Simulation summary

Compound, System, Method, Remark, "Hf 4f7/2 BE (vs. E_vac of the adsorbate-free surface, one-point calibration to experiment) [eV]"
"HfO₂(001) (monoclinic, hydroxylated, bridging OH at 7.6 nm⁻²)", "surface Hf atom (bonded to 6 O, and to Cl of the adsorbate; 1.2 Å below the adsorbate-free surface's top heavy atom) beside intact adsorbed Cl2, coverage 0.95 per nm²", HSE06 ΔSCF on r2SCAN+rVV10 geometries, "its lab check passed, but had no case like this; its calibration, in a metal, may not carry over; less sure for a transition metal in a compound", 21.45